Computed values

amorphous Mo$_2$C with one Mo atom replaced by La, site-averaged; DFT-r2SCAN (remark: not checked against measurements; a learned potential made the glass; only 1 site gave a value; sites were chosen for an easy hop of the host's atom); attractive interaction energy with a neighbouring Mo vacancy (negative if repulsive): 1.27 eV; migration energy for exchange with a neighbouring Mo vacancy: 0.15 eV; activation energy offset from molybdenum self-diffusion by vacancy hopping (migration energy difference minus vacancy binding energy): -1.88 eV
amorphous Mo$_2$C with one Mo atom replaced by Pt, site-averaged; RPBE on r2SCAN geometries (remark: not checked against measurements; a learned potential made the glass; some hops differ from the host atom's; sites were chosen for an easy hop of the host's atom); attractive interaction energy with a neighbouring Mo vacancy (negative if repulsive): 0.43 eV; activation energy offset from molybdenum self-diffusion by vacancy hopping (migration energy difference minus vacancy binding energy): -0.64 eV